Calculated properties

According to HSEsol, GeSi₆C (R3m) (+1.6% [11̄00] uniaxial strain) has a strain energy per atom of 2.375 meV atom⁻¹ and a longitudinal stress in uniaxial tension (+) or compression (−) of 2.697 GPa.

At the r2SCAN+rVV10 level, platinum(II) sulfide (P4₂/m) (-1.5% [110] uniaxial strain) shows a strain energy per atom of 1.890 meV atom⁻¹ and a longitudinal stress in uniaxial tension (+) or compression (−) of -2.352 GPa.

At the PBEsol level, magnesium sesquicarbide (Pnnm) (-2.4% (001) biaxial strain) shows a strain energy per atom of 8.757 meV atom⁻¹ and an average in-plane normal stress (+ tensile, − compressive) of -4.562 GPa.

At the PET-OMAD-S (machine-learned potential) level, GaAl₅PAs₅ (P3m1) (+2.4% (0001) biaxial strain) shows a strain energy per atom of 12.29 meV atom⁻¹ and an average in-plane normal stress (+ tensile, − compressive) of 3.503 GPa.

According to HSE12s, 4H-germanium (P6₃/mmc) ((112̄0) biaxial strain, ε∥ = +3.6%, ε⊥ = 0) has a strain energy per atom of 34.12 meV atom⁻¹ and an average in-plane normal stress (+ tensile, − compressive) of 5.692 GPa.

At the PET-OMAD-S (machine-learned potential) level, half-Heusler TaRuSb (+2.4% [001] uniaxial strain) shows a strain energy per atom of 5.419 meV atom⁻¹ and a longitudinal stress in uniaxial tension (+) or compression (−) of 3.865 GPa.

At the r²SCAN level, cubic magnesium silicide (+2% (111) biaxial strain) shows a strain energy per atom of 7.123 meV atom⁻¹ and an average in-plane normal stress (+ tensile, − compressive) of 2.603 GPa.

At the EAM (force field) level, Ag5Cu3 (P4/mmm) (+0.75% uniaxial strain along [110]) shows a strain energy per atom of 0.128 meV atom⁻¹ and a longitudinal stress in uniaxial tension (+) or compression (−) of 0.370 GPa.

At the MACE-MPA-0 (machine-learned potential) level, α-tin monosulfide (Pnma) (+3% (001) biaxial strain) shows a strain energy per atom of 3.585 meV atom⁻¹ and an average in-plane normal stress (+ tensile, − compressive) of 0.726 GPa.

According to PBEsol, Ga₃AlPSb₃ (Cm) (+2% (010) biaxial strain) has a strain energy per atom of 7.758 meV atom⁻¹ and an average in-plane normal stress (+ tensile, − compressive) of 2.315 GPa.

According to PET-MAD-S 1.6 (machine-learned potential), K₂CaH₃F (Immm) (-0.5% (001) biaxial strain) has a strain energy per atom of 0.230 meV atom⁻¹ and an average in-plane normal stress (+ tensile, − compressive) of -0.371 GPa.

At the PET-MAD-S 1.6 (machine-learned potential) level, Mg₂Pd₃Sb (P3̄m1) (-2.4% (0001) biaxial strain) shows a strain energy per atom of 11.55 meV atom⁻¹ and an average in-plane normal stress (+ tensile, − compressive) of -4.734 GPa.

According to r2SCAN+D3(BJ)-ATM, Ag₂TeI₄ (I4/m) (-0.8% (100) biaxial strain) has a strain energy per atom of 0.485 meV atom⁻¹ and an average in-plane normal stress (+ tensile, − compressive) of -0.271 GPa.

At the PBEsol level, CuAu-ordered CuInS2 (P-4m2) (+3% biaxial strain in the (100) plane, other dimensions held) shows a strain energy per atom of 19.03 meV atom⁻¹ and an average in-plane normal stress (+ tensile, − compressive) of 4.584 GPa.

At the r²SCAN level, GeSi2 (I41/amd) (+1.6% biaxial strain in the (001) plane) shows a strain energy per atom of 5.464 meV atom⁻¹ and an average in-plane normal stress (+ tensile, − compressive) of 2.671 GPa.

According to PET-OMAD-S (machine-learned potential), HfTiSn₂C₄ (P3m1) (-2% (112̄0) biaxial strain) has a strain energy per atom of 8.914 meV atom⁻¹ and an average in-plane normal stress (+ tensile, − compressive) of -4.527 GPa.